crystal; symmetry; system; method; remark; result
freestanding (112)-oriented tetragonal Hf0.5Zr0.5O2 (P42/nmc) thin film with a thickness of 8 cation layers; -; indices based on a 3.6 × 3.6 × 5.2 Å unit cell, layered Hf/Zr ordering, 5 adsorbed H2O per face, 37 Å² surface cell; r2SCAN+rVV10; "not checked against measurements; it may have no barrier to the lower form; some molecules are loosely bound and turn easily; sensitive to the arrangement of H; only metastable"; "mean nearest-neighbor cation–anion distance in cation layer 1 from the face with higher E_vac 2.123 Å; mean nearest-neighbor cation–anion distance in cation layer 2 from the face with higher E_vac 2.117 Å; mean nearest-neighbor cation–anion distance in cation layer 3 from the face with higher E_vac 2.128 Å; mean nearest-neighbor cation–anion distance in cation layer 4 from the face with higher E_vac 2.133 Å; mean nearest-neighbor cation–anion distance in cation layer 5 from the face with higher E_vac 2.143 Å; mean nearest-neighbor cation–anion distance in cation layer 6 from the face with higher E_vac 2.122 Å"
reaction CoCp(CO)2* → CoCp(CO)* + CO* on Si-terminated CoSi2(111) precovered with 6.1 Co per nm²; -; simulation cell of 1.49 nm² in the surface plane; r2SCAN+rVV10//rev-vdW-DF2; "the same calculation in rev-vdW-DF2 missed its lab check on clean surfaces' barriers; may include the slab's own magnetism; an adsorbed state may be short-lived; it may split as it lands"; activation energy (Ea) relative to the adsorbed reactant state 0.05 eV
transfer of one hydrogen atom from HCHO* to the surface, leaving HCO*, on Ru(0001) initially covered with 1.9 EtCp groups/nm²; -; simulation cell of 1.59 nm² in the surface plane; harmonic transition-state theory on rev-vdW-DF2; "this method missed its lab check on clean surfaces' barriers; an adsorbed state may be short-lived"; lg(k_rev/s⁻¹) at 300 °C, site-normalised, unit coverages 9.2
bare Ir(111); -; ordered monolayer of the thiol C11H24S (R-SH → RS* + ½ H2, R = undecyl), 4.49 molecules per nm², 2 per cell; BEEF-vdW on rev-vdW-DF2 geometries; "this kind of calculation missed its lab check; such changes were mostly too negative"; WF shift vs. uncoated substrate -1.93 eV
alpha-cristobalite SiO2 (101) surface carrying 4.9 × 10¹⁴ single silanols/cm²; -; "band of the rock of CH3 bonded to N (the 3rd highest in wavenumber of 4 such; 2 modes per cell) at the reacting site after the step Hf-O-H* + SiH(NMe2)3 → Hf-O-SiH(NMe2)2* + HNMe2 (earlier: HfCl4 binds at O-H and loses Cl as HCl, then H2O replaces the grafted group's Cl with OH, releasing HCl (three times)), lateral cell size 1.6 nm²"; GGA-PBEsol; "not checked against measurements; the product may have lower forms"; IIR per cell (E ⊥ surface) 0.2 km/mol
a-In–Ga–Zn–O with cation ratio In:Ga:Zn = 5:1:6; -; "H atom (of a hydroxyl; nearest O at 1.007 and 1.60 Å; its O has Zn at 1.98 Å (which has 4 O), Zn at 2.00 Å (4 O), In at 2.20 Å (5 O)) at interstitial H (charge +1; as a hydroxyl; nearest metals Zn at 2.4 Å, Zn at 2.4 Å, In at 2.6 Å, Ga at 2.7 Å and In at 2.9 Å)"; LAK on r2SCAN geometries; "such values missed their lab check, which had only other elements; a learned potential made the glass"; "²H quadrupole coupling constant C_Q 0.172 MHz; electric field gradient asymmetry parameter 0.05"
a-In–Ga–Zn–O with cation ratio In:Ga:Zn = 1:3:6; -; "O atom (bonded to 1 Ga and 2 Zn; 3.85 Å from the defect) at an O vacancy with one H 4.2 Å away (charge -1; as H on metal; the missing O was bonded to 1 Ga and 3 Zn; the metals nearest to the vacant site are Zn at 1.4 Å, Zn at 1.4 Å, Zn at 1.6 Å, Zn at 3.4 Å and Zn at 3.4 Å)"; HSE06 on r2SCAN geometries; "such values missed their lab check; a learned potential made the glass; metals trap two of the electrons, and in HSE06 such forms are almost never as stable as charge +1"; C_Q (e²qQ/h) of ¹⁷O 5.75 MHz
h-boron nitride; P6_3/mmc; nitrogen–hydrogen defect pair (N_B–H_i), at the measured lattice, charge 0, spin 1/2, about Cs symmetry, nucleus: N with 1 N at 1.40 Å and 2 B at 1.44 to 1.48 Å, 1.4 Å from the atom with the most spin, mean of 2 alike; r2SCAN on HSE06 geometries; -; "¹⁴N NQCC 3.76 MHz; Voronoi atomic spin population ρ 0.061 electrons"
the gas-phase oxidative addition Mo(C6H6)(CO)2 + CH3CH2I → Mo(C2H5)(C6H6)I(CO)2; -; -; r2SCAN-D4//ωB97X-D3(BJ); "the same calculation in ωB97M-V missed its lab check on activation energies; backside and radical paths weren't searched"; enthalpy of the singlet transition state relative to the separated reactants at 298 K -0.1 kJ/mol
SnF4 (001); -; reaction Sn* + 4 F* + 4 SiH4(g) → Sn vacancy + SnH4(g) + 4 SiH3F(g) at a top Sn atom (originally bonded to 6 F), lateral cell area of 1.65 nm²; rev-vdW-DF2//r2SCAN+rVV10; r2SCAN+rVV10 missed its lab check on which materials etch; ΔE_rxn per atom removed (overall reaction) 0.27 eV
a-Ga-Zn-O (cation ratio Ga:Zn = 2:1); -; O atom (bonded to 3 Ga and 1 Zn at 1.94 to 2.09 Å), defect-free, melt-quenched sample 6; r2SCAN with semicore states; "such values missed their lab check; a learned potential made the glass; the sign means little, as η is near 1"; C_Q (e²qQ/h) of ¹⁷O 2.91 MHz
reaction Rh(cod)(Cp)* → Rh(Cp)* + cod* on Rh(111) precovered with 1.3 (Cp) per nm²; -; 1.57 nm² cell, cod: 1,5-cyclooctadiene; r2SCAN+rVV10//rev-vdW-DF2; "the same calculation in rev-vdW-DF2 missed its lab check on clean surfaces' barriers; the energy of spin polarization is rev-vdW-DF2's; DFT didn't follow the whole path; the slab's lower magnetic state isn't used"; "activation energy (Ea) relative to the adsorbed reactant state 1.75 eV; ETS − E(gas-phase reactant) 0.19 eV"
bare Mo(110); -; "surface Mo atom (bonded to 10 Mo, and to N of the adsorbate; 0.1 Å above the adsorbate-free surface's top heavy atom) beside intact adsorbed SiH3(NMe2), coverage 0.89 per nm²"; RPBE ΔSCF on r2SCAN+rVV10 geometries; "its lab check passed, but had no case like this; at best metastable, as a reacted form is lower"; "Mo 3d5/2 core-level binding energy (CLBE, Fermi-level reference, aligned to one measured peak) 227.82 eV; Mo 3d5/2 relative binding energy (substrate line set to zero) -0.08 eV"
reaction Zr(N(CH3)2)4* → Zr(N(CH3)2)3* + N(CH3)2* on Al-terminated D023-ZrAl3(110); -; -; rev-vdW-DF2; this method missed its lab check; "activation energy (Ea) relative to the adsorbed reactant state 0.17 eV; ETS − E(gas-phase reactant) -2.40 eV"
isolated Ru atom on a WS2 monolayer under 3% in-plane biaxial tensile strain; -; -; transition-state theory on r2SCAN+rVV10; this method missed its lab check on barriers; "Γ_hop per path in the easiest direction at 25 °C 0.00034 s⁻¹; Γ_hop per path in the easiest direction at 100 °C 0.62 s⁻¹; Γ_hop per path in the easiest direction at 250 °C 3300 s⁻¹; Γ_hop per path in the easiest direction at 400 °C 380000 s⁻¹"
a-In-Zn-O (cation ratio In:Zn = 1:2); -; "Zn atom (bonded to 4 O; 2.91 Å from the defect) at an O vacancy with one H 3.9 Å away (charge -1; as H on metal; the missing O was bonded to 1 In and 3 Zn; the metals nearest to the vacant site are In at 1.7 Å, Zn at 1.8 Å, In at 2.4 Å, In at 2.5 Å and Zn at 3.2 Å)"; r²SCAN; "not checked against measurements; a learned potential made the glass; it may ionize in a larger cell; metals trap two of the electrons, and in HSE06 such forms are almost never as stable as charge +1; includes a lasting rearrangement of the glass; without the cell's charged background, about 0.2 eV higher per unit of positive charge; with the core hole its sign may differ"; "initial-state Zn 1s core-level shift (CLS) from the mean Zn binding energy in the defect-free film 0.01 eV; initial-state contribution to the Zn 1s binding energy shift, referenced to the same atom with no defect present -0.04 eV"
reaction Pt(CO)* → Pt* + CO* on Si-terminated PtSi(011) (axes b < a < c) precovered with 12.7 Pt per nm²; -; simulation cell of 1.58 nm² in the surface plane; RPBE//rev-vdW-DF2; "the layer has a lower arrangement that the search missed; the barrier may be too high, as the path starts above the reactants' lowest state; the surface itself rearranges; counts from the reactant's rearranged layer; the top may be too high, as its layer is in a higher form than the reactant's; the layer is metastable"; change in apparent activation energy relative to the clean surface, both measured from the gas phase -0.89 eV
Pt(111) surface step *Pt(acac)2 + *O → *Pt(CH3C(O)CHC(CH2)O)(acac) + *OH; -; acac: acetylacetonate; rev-vdW-DF2; this method puts whole depositions too far uphill; ΔEr (each adsorbed species calculated separately) -0.33 eV
clean TiN(100); -; "reaction TiCl3* → TiCl2* + Cl* (further dissociation; following TiCl4 → TiCl3* + Cl*; the grafted Ti is bonded to one N of the surface), 1.16 nm² slab cell"; rev-vdW-DF2//r2SCAN+rVV10; not checked against measurements; "energy change of the reaction 0.91 eV; reaction energy to the product, at the best site found 0.72 eV"
HF2⁻ attack on a GaCl2(H2O)-NHGa(OH)2(H2O) cluster representing GaN with Ga–N bond rupture in aqueous medium; -; extra explicit waters: 3, etchant: 1 M, path: new group binds to the metal first; PBE0-D3(BJ)/SMD//B3LYP-D4; "this method missed its lab check; includes the metal's uptake of water; the metal may hold too few waters; forms with a further bridge, which can be much lower, were left out"; "complexation free energy at 25 °C (reactant complex minus separated reactants) -8.0 kJ/mol; first transition-state free energy referenced to the reactants at infinite separation (gallium–fluorine bond formation, 25 °C) 20.4 kJ/mol; ΔG(INT1) at 25 °C relative to separated reactants (scissile bond intact, incoming non-water ligand coordinated to the metal) -5.9 kJ/mol; G_rel of TS2 (Ga–F forming, 2 × H transfer, 25 °C, zero at isolated reactants) 7.3 kJ/mol; Gibbs energy of the 2nd intermediate with respect to the infinitely separated reactants at 25 °C (bond retained, new group other than water coordinated to the metal) -14.9 kJ/mol; Gibbs free energy change from the isolated reactants to transition state 3 (gallium–nitrogen bond scission) at 25 °C 37.7 kJ/mol"
reaction TiCpCl3* → Ti(cyclo[CCHCHCHCH])Cl3* + H* on Al-terminated γ-TiAl(110) precovered with 5.8 C2H5 per nm²; -; simulation cell of 1.37 nm² in the surface plane; harmonic transition-state theory on rev-vdW-DF2; "this method missed its lab check on clean surfaces' barriers; the surface itself rearranges; may include a further rebuilding of the surface; may be too fast, as any rise to the separated fragments isn't counted"; "log10 k_fwd (s⁻¹) at 200 °C -15.8; log10 k_fwd (s⁻¹) at 300 °C -10.9; log10 k_fwd (s⁻¹) at 400 °C -7.5; log10 γ (reaction probability per gas-phase collision with the surface, no blocking by the layer, 300 °C) -23.5"
amorphous Si3N4 with 4.3 NH2 and 4.3 NH per nm²; -; etch step (*N)2(*NH)Si(OH) + H2O(g) → (*N)(*NH)Si(OH)2 + *NH (H2O breaking the Si-N back bond (to *N), with a neighbouring group of the surface as the proton's relay), at the Si that starts bonded to O at 1.64, N at 1.71, N at 1.79 and N at 1.86 Å, whose 1.86 Å bond breaks, 1.16 nm² cell; r2SCAN+rVV10; "its edge-sharing tetrahedra may be unusually reactive; one patch of a glass that a learned potential made; one site of one small amorphous model; the surface is metastable, as it has a lower form"; computed thin-slab band gap including surface states with the products adsorbed 3.91 eV
niobium metal (Nb); Im-3m; interstitial iridium (Ir_i) diffusion; PBEsol on r2SCAN geometries; "not checked against measurements; activation energies built on it missed their lab check"; activation energy for migration in three dimensions 0.07 eV
H_i near the SiO2/Al0.25Ga0.75N interface, both polar faces of Al0.25Ga0.75N; -; 3.4 Å into the Al0.25Ga0.75N from interface 1, the metal face, (0001), of Al0.25Ga0.75N against SiO2, bonded to 1 N at charge +1, bonded to 2 Al + 1 Ga at charge -1; r²SCAN; "one site in one model; its depth differs with its charge; the same calculation in HSE06 missed its lab check"; +1/-1 CTL relative to the Al0.25Ga0.75N VBM 2.21 eV